{"formula": "HCl-induced splitting of Cd(OH)(H2O)2-TeH (CdTe model cluster) at its Cd–Te bond under aqueous conditions", "case": "3 additional explicit water molecules, 1 M preassociated etchant, incoming ligand binds to the metal first", "xc": "PBE0-D3(BJ)/SMD//B3LYP-D4", "remark": "this method missed its lab check; the metal has fewer neighbors than in many solids, so may react far more easily than its film; the metal may hold too few waters; ωB97M-V's barriers on metals are below measured ones", "ΔG‡(25 °C, largest rise from reactants or any earlier minimum) [kJ mol⁻¹]": 66.0, "base-10 logarithm of the per-bond Eyring rate in s⁻¹ at 25 °C and a pre-associated etchant concentration of 1 mol L⁻¹": 1.2}